First-principles data

Formula	Symmetry	Theory	Remark	ΔE relative to P6422 [meV/atom]
CrSi2	I4/mmm	AM05	doubtful: it includes the strain energy of another functional's geometry	-12.66
SiO2	P6222	r²SCAN	-	0.00
hexagonal WSi2 (tungsten disilicide)	P6/mmm	PBEsol	doubtful: it includes the strain energy of another functional's geometry	615.5
tetragonal rutile tin dioxide	-	MACE-MPA-0 (machine-learned potential)	-	-388.3
CO2	P42/mnm	MS2	doubtful: it includes the strain energy of another functional's geometry	793.4